Mg₄GeSiO₈ (P3m1) ((0001) in-plane biaxial strain of +3%, no out-of-plane cell relaxation) was studied in MACE-MPA-0 (machine-learned potential), where its energy relative to the unstrained cell equals 13.02 meV/atom and its mean in-plane stress, positive in tension equals 5.861 GPa.
YInGa2O6 (Cm) (+2.4% uniaxial strain along [100]) was studied in PET-OMAD-S (machine-learned potential), where its volume equals 12 Å³/atom.